Compound & Case & Theory & Remark & Result \\
\hline
monoclinic hafnium(IV) oxide & Ta atom occupying a Hf lattice site, spin state with total moment 0 μB for defect charge +1 and 1 μB for defect charge 0 & DD-r2SCAN & such barriers missed their lab check, and real ones can be far lower & classical capture barrier from the configuration-coordinate curves (electron capture at charge +1) 0.16 eV; Marcus capture barrier (electron capture at charge +1) 0.13 eV \\
hexagonal gallium mononitride & defect pair of H in an interstitial position and a N vacancy, spin state with total moment 0 μB for defect charge +2 and 1 μB for defect charge +1 & HSE & one charge is never the lowest (negative U); one vibration describes it poorly; such barriers missed their lab check, and real ones can be far lower & classical capture barrier from the configuration-coordinate curves (hole capture at charge +1) 0.66 eV \\